compound; case; functional; remark; result
freestanding (101)-oriented nonpolar Pbcn Hf0.5Zr0.5O2 thin film with a thickness of 12 cation layers; 4.9 x 5.7 x 5.2 Å reference cell for hkl, interleaved Hf and Zr planes, uncovered surfaces; r²SCAN+rVV10; not checked against measurements; "effective coordination number in cation layer 1 (counted from the face with the higher vacuum level) 5.6; effective coordination number in cation layer 2 (counted from the face with the higher vacuum level) 5.8; effective coordination number in cation layer 3 (counted from the face with the higher vacuum level) 5.7; effective coordination number in cation layer 4 (counted from the face with the higher vacuum level) 5.9; effective coordination number in cation layer 5 (counted from the face with the higher vacuum level) 5.8; effective coordination number in cation layer 6 (counted from the face with the higher vacuum level) 5.8"
free-standing (001) slab of polar orthorhombic (Pca21) ZrO2 with 2 cation layers; polar axis along c, 1×2 cell, 1 O²⁻ moved from the negative to the positive face per 53 Å² cell, face polarity as cut; r²SCAN+rVV10; "not checked against measurements; the film left that phase as it relaxed, and what it became depends on the search"; "effective coordination number in cation layer 1 (counted from the polarization's positive face) 4.8; effective coordination number in cation layer 2 (counted from the polarization's positive face) 4.7"
free-standing (110) slab of tetragonal (P42/nmc) HfO2 with 6 cation layers; 2 adsorbed NH3 per face per 26 Å² surface unit cell, indices based on a 3.6 × 3.6 × 5.2 Å unit cell; r²SCAN+rVV10; "not checked against measurements; the film left that phase as it relaxed, and what it became depends on the search; the phase may yet survive in DFT"; "effective coordination number in cation layer 1 (counted from the surface, mean of both faces) 6.1; effective coordination number in cation layer 2 (counted from the surface, mean of both faces) 6.7; effective coordination number in cation layer 3 (counted from the surface, mean of both faces) 6.7"